Computed values

PBEsol ΔSCF on HSE06 geometries gives an Al atom (bonded to 5 O at 1.81 to 1.91 Å; 2.1 Å from the defect's centre; 1.8 Å into the amorphous Al2O3 from the interface at the Ga face (0001) of GaN) at an O vacancy (charge 0; 0.8 Å into the amorphous Al2O3 from the interface at the Ga face (0001) of GaN) in a stack of Al2O3 on GaN(0001) (remark: atoms' shifts narrowly missed their lab check; one small model of the interface; the glass has partly ordered; the frozen core made Al's shifts 12% off in test molecules) a ΔEB(Al 2p) referenced to the average line position inside the a-Al2O3 layer without the defect of -0.47 eV, an initial-state contribution to the Al 2p core-level shift relative to the mean line position inside defect-free amorphous Al2O3 of -0.14 eV and an Al 2p final-state shift, referenced to the mean peak position in the interior of the pristine amorphous Al2O3 of -0.33 eV.

HSE predicts that an interstitial C atom in ferroelectric orthorhombic HfO2 (in the most stable geometry along its diffusion pathway) (remark: a rival form or path lies close; not checked against measurements) has a min eig(Pij), elastic dipole tensor, q = +4, EF − E_VBM = 0 (positive for expansion) of 9.2 eV, a median eigenvalue of Pij for q = +4 and EF = Ev (positive = lattice expansion) of 22.1 eV and a maximum eigenvalue of the elastic dipole tensor Pij for q = +4 and EF = E_VBM (positive = expansive) of 27.3 eV.

r²SCAN+rVV10 predicts that methoxo(methyl)bis(methylcyclopentadienyl)hafnium adsorbed on a full inhibitor layer of 3-hexyne (bound by hexyne → C6H9* + ½ H2; 3.2 per nm²), less one molecule per cell, on bare ruthenium(0001) (in-plane cell area 1.57 nm²) has a closest H···Ru contact, H of the molecule to Ru of the surface of 2.81 angstrom, a Hf height of the precursor above the pristine layer's top heavy atom of 2.2 angstrom and an adsorbate net charge from Bader analysis of -0.03 e.

ωB97M-V//ωB97X-D3(BJ) predicts that the gas-phase dissociation Cu(OH)(Me-amd)⁺ → Cu(Me-amd) + OH⁺ (Me-amd: N,N'-dimethylacetamidinato) (remark: not checked against measurements; the double hybrid and the other functionals disagree; a ground state's spin is unsure) has a fragmentation energy at 0 K of 8.64 eV.